Computed values

| crystal | symmetry | functional | result |
|---|---|---|---|
| ZrCoNi2P | I-4m2 | r²SCAN+rVV10 | maximum magnetic moment on an individual atom 1.91 Bohr magnetons; magnetisation μ0M 0.34 T; unsigned degree of spin polarisation at EF 23 %; lowest energy among non-FM spin configurations, referenced to FM 7 meV per magnetic atom |
| Bi2NiHfO6 | P21/m | r²SCAN+U+rVV10 | maximum magnetic moment on an individual atom 1.68 Bohr magnetons; magnetisation μ0M 0.00 T; lowest energy among non-FM spin configurations, referenced to FM -47 meV per magnetic atom |